Compound, Space group, Case, Theory, Remark, Result
Nb2NiAl3, P63/mmc, "neutral Al vacancy, 36-atom cell, from the pure elements", r2SCAN, -, defect formation enthalpy ΔH_f 3.4 eV
Ni₂InTe, "Pbcm, orthorhombic", "neutral vacant Te site, 32 atoms per supercell, pure elements as reference", r2SCAN, -, defect formation enthalpy ΔH_f 2.4 eV
ScNi2AsO6, R3, "neutral Ni vacancy (site 1 of 2), 40-atom cell, from the pure elements", r2SCAN, doubtful: it includes the strain energy of another functional's geometry, defect formation enthalpy ΔH_f 3.7 eV
Ag₂Cu₃Al₅, "Cm, monoclinic", -, PBEsol, -, density of states within about 0.4 eV of the Fermi energy 0.228 states/eV per atom